Computed values

SiO₂(101) (α-cristobalite, 4.9 single silanols/nm²), loss peak (mostly the O-H stretch of OH bonded to Hf) in the infrared difference spectrum (after less before, reacting groups only, field normal to the surface, 20 cm-1 line width) of the step O-HfCl2(OH)* + H2O → O-HfCl(OH)2* + HCl (earlier: HfCl4 binds at O-H and loses Cl as HCl, then H2O replaces the grafted group's Cl with OH, releasing HCl), in-plane cell area of 1.6 nm² | r2SCAN+rVV10 (remark: not checked against measurements; the product may have lower forms) | decrease in IR intensity per cell (single-line equivalent, matched by peak height) 7.2 km/mol